Computed values

Compound  Space group  System  Theory  Remark  Result
IGZO  P2/m  zinc divacancy (V_Zn–V_Zn), with its cations ordered, in its lowest form at each charge  r²SCAN  the supercell may bias an open shell's anisotropy; not checked against measurements  change in formation energy per unit tensile biaxial strain in the (001) plane for charge state -1 with the Fermi level at the valence band maximum -172 meV/%; formation energy strain slope, uniaxial tension ∥ [100], q = -1, EF − E_VBM = 0 -51 meV/%
alpha-aluminium oxide  -  Al vacancy complexed with Si on the Al site (V_Al–Si_Al), in its lowest form at each charge  DD-r2SCAN  the supercell may bias an open shell's anisotropy; not checked against measurements  change in formation energy per unit tensile biaxial strain in the (001) plane for charge state -1 with the Fermi level at the valence band maximum 16 meV/%; dE_f/dε for uniaxial stress ∥ [100] (ε > 0 in tension, q = -1, EF = E_VBM, min. over orientations) -6 meV/%; maximum strain derivative of the defect formation energy over orientations, uniaxial tension along [100], charge state -1, Fermi level at the VBM 15 meV/%
monoclinic gallia  -  Fe on the Ga site (Fe_Ga), in its lowest form at each charge  r²SCAN  the supercell may bias an open shell's anisotropy; not checked against measurements  dE_f/dε for biaxial strain in the (001) plane, tension positive, q = 0 -30 meV/%; strain coefficient of the formation energy for uniaxial stress along [100], tension positive, charge state q = 0 -8 meV/%
monoclinic hafnium dioxide  P21/c  Cu interstitial complexed with Si on the Hf site (Cu_i–Si_Hf), in its lowest form at each charge  HSE  the supercell may bias an open shell's anisotropy; not checked against measurements  change in formation energy per unit tensile biaxial strain in the (001) plane for charge state +2 with the Fermi level at the valence band maximum 168 meV/%; formation energy strain slope, uniaxial tension ∥ [100], q = +2, EF − E_VBM = 0 90 meV/%
magnesia  -  Mg vacancy complexed with N on the O site (V_Mg–N_O), in its lowest form at each charge  r²SCAN  the supercell may bias an open shell's anisotropy; not checked against measurements  min. slope of formation energy vs. (001) biaxial tensile strain across orientational variants of the defect, q = -1, EF = VBM -101 meV/%; (dE_f/dε_∥)_max over orientations, (001) biaxial strain, tension positive, q = -1, EF = E_VBM -47 meV/%; dE_f/dε for uniaxial stress ∥ [110] (ε > 0 in tension, q = -1, EF = E_VBM, min. over orientations) -85 meV/%; maximum strain derivative of the defect formation energy over orientations, uniaxial tension along [110], charge state -1, Fermi level at the VBM -11 meV/%
hafnon (hafnium orthosilicate)  -  Hf vacancy (V_Hf), in its lowest form at each charge  HSE  a doubtful state; not checked against measurements  change in formation energy per unit tensile biaxial strain in the (001) plane for charge state -4 with the Fermi level at the valence band maximum -193 meV/%; formation energy strain slope, uniaxial tension ∥ [100], q = -4, EF − E_VBM = 0 -92 meV/%
ordered Hf0.5Zr0.5O2  Pc  N on the O site complexed with C on the O site (N_O–C_O), an ordered alloy, in its lowest form at each charge  DD-r2SCAN  the supercell may bias an open shell's anisotropy; not checked against measurements  dE_f/dε for biaxial strain in the (001) plane, tension positive, q = 0 -335 meV/%; strain coefficient of the formation energy for uniaxial stress along [100], tension positive, charge state q = 0 -129 meV/%
rutile germanium oxide  P42/mnm  Ga on the Ge site (Ga_Ge), in its lowest form at each charge  HSEsol  the supercell may bias an open shell's anisotropy; not checked against measurements  dE_f/dε for biaxial strain in the (001) plane, tension positive, q = 0 -71 meV/%; strain coefficient of the formation energy for uniaxial stress along [100], tension positive, charge state q = 0 -19 meV/%
α-quartz silicon dioxide  P3221  C on the O site complexed with B on the Si site (C_O–B_Si), in its lowest form at each charge  r²SCAN  the supercell may bias an open shell's anisotropy; not checked against measurements  change in formation energy per unit tensile biaxial strain in the (001) plane for charge state -1 with the Fermi level at the valence band maximum -5 meV/%; dE_f/dε for uniaxial stress ∥ [100] (ε > 0 in tension, q = -1, EF = E_VBM, min. over orientations) -22 meV/%; maximum strain derivative of the defect formation energy over orientations, uniaxial tension along [100], charge state -1, Fermi level at the VBM 19 meV/%
beta-silicon nitride  P63/m  silicon–nitrogen divacancy (V_Si–V_N), in its lowest form at each charge  HSE  the supercell may bias an open shell's anisotropy; not checked against measurements  dE_f/dε for biaxial strain in the (001) plane, tension positive, q = 0 -177 meV/%; strain derivative of the defect formation energy for uniaxial stress along [100] (tensile strain positive), charge state 0, minimum over defect orientations -124 meV/%; strain derivative of the defect formation energy for uniaxial stress along [100] (tensile strain positive), charge state 0, maximum over defect orientations 6 meV/%
m-zirconium oxide  -  O vacancy complexed with Cl on the O site (V_O–Cl_O), in its lowest form at each charge  HSE  the supercell may bias an open shell's anisotropy; not checked against measurements  change in formation energy per unit tensile biaxial strain in the (001) plane for charge state +2 with the Fermi level at the valence band maximum -139 meV/%; formation energy strain slope, uniaxial tension ∥ [100], q = +2, EF − E_VBM = 0 27 meV/%
cubic Y2O3  Ia-3  Mn on Y's site, in its lowest form at each charge  DD-r2SCAN  the supercell may bias an open shell's anisotropy; not checked against measurements  change in formation energy per unit tensile biaxial strain in the (001) plane for charge state -1 with the Fermi level at the valence band maximum 28 meV/%; dE_f/dε for uniaxial stress ∥ [110] (ε > 0 in tension, q = -1, EF = E_VBM, min. over orientations) -2 meV/%; maximum strain derivative of the defect formation energy over orientations, uniaxial tension along [110], charge state -1, Fermi level at the VBM 24 meV/%